When La3Au3Bi4 in I-43d is calculated with r2SCAN + SOC, the hole-band spin splitting is 23 meV and the spin-splitting energy ΔE (CB) is 0.00 meV.

We ran r2SCAN+rVV10 on InSbI4 in C2/m and found that its mh* (DOS) is 1.4 m_e, its hole effective density of states (Nv) at 300 K is 4.3e+19 cm^-3 and its energy spacing of the two uppermost valence bands is 0.79 eV.